DFT results

crystal; symmetry; theory; result
orthorhombic HfPd₆Sc₅; Immm; r²SCAN; worst-axis resistivity scaling figure of merit ρ0 × λ 10.5 ×10⁻¹⁶ Ω m²
TlAmBr3; Cmcm; r²SCAN+rVV10 shifted to the HSE06 gap; "computed E_onset − Eg 0.08 eV; direct optical absorption onset E_onset at 10 μm⁻¹ 2.35 eV; direct absorption coefficient at 589 nm 3.0 per μm; ideal PCE at 0.5 μm absorber thickness (direct transitions only) 25.9 %"
tetragonal Bi₃O₂S₃; I4/mmm; r²SCAN with spin–orbit coupling; "spin-splitting energy ΔE (VB) 0.00 meV; coefficient α of the SOC-induced valence-band spin splitting 0.00 eV Å; CB spin splitting 0.00 meV; linear spin-splitting coefficient of the conduction band 0.00 eV Å"
monoclinic GaNaP₂Sr; C2/m; r²SCAN+rVV10; "convex hull distance ΔE_hull 89 meV/atom; cohesive energy 3.40 eV atom⁻¹; crystallographic density Dx 3.29 g/cm³"